Calculated properties

r²SCAN predicts that Pb2CdSnSe2S2 (Pm) (1/1 superlattice) has a mean distance from Se to its 6 nearest neighbours of 2.999 Å and a mean distance from S to its 6 nearest neighbours of 2.921 Å.
PET-OMat-S (machine-learned potential) predicts that Hf2RuRh (P4/mmm) (3/3 superlattice) has a volume of 17 Å³/atom.